Simulation summary

ordered Cd0.2Hg0.8S in P3m1 by Stillinger-Weber (force field) -> elastic modulus C44 24.37 GPa, Poisson's ratio (Voigt–Reuss–Hill average) 0.321, polycrystalline P-wave velocity 3.809 km s⁻¹, polycrystalline transverse sound velocity 1.955 km s⁻¹, Debye temperature from elastic constants 222.7 K
RuZrSr2O6 in I4/m, at 1.5 GPa by PBEsol -> volume change -0.850 %
α-Bi2SeO5, +0.8% biaxial strain in the (001) plane by PBE0 (remark: doubtful: the step to a band edge, which was taken from another method's bands, may not hold here) -> calculated Eg 4.69 eV
rock-salt TiN in Fm-3m by RPBE -> elastic modulus C44 157.9 GPa [observed: C44 163 GPa (cubic)]
InMn2Y2 in P4/mbm by PBE -> atomic volume 22.0 Å^3/atom
SnGeSeTe in Pmn21, +1.5% uniaxial strain along [100], other dimensions held by GW (G0W0 from PBE) -> calculated minimum direct energy gap 0.764 eV
SiGe in R3m, -3% biaxial strain in the (11-20) plane, other dimensions held by GFN1-xTB (tight binding) -> strain-induced change in total energy 26.16 meV per atom, average in-plane stress (tensile positive) -6.449 GPa
AsMn2SbO6 in R3m, +1.5% biaxial strain in the (0001) plane by PBEsol -> calculated Eg 0.00 eV
Al2ScLaO6 in Fm-3m by r²SCAN -> atomic volume 10.2 Å^3/atom
Ga3AlN3P in P3m1 by PET-OMAD-S (machine-learned potential) -> atomic volume 13.2 Å^3/atom
TiWTaC3 in P3m1, -0.5% biaxial strain in the (0001) plane by PET-MAD-S 1.6 (machine-learned potential) -> atomic volume 10.5 Å^3/atom
hcp Al in P63/mmc by r²SCAN -> Debye temperature from elastic constants 437.8 K [observed: Al (Fm-3m): Debye temperature 420 K (approximate value)]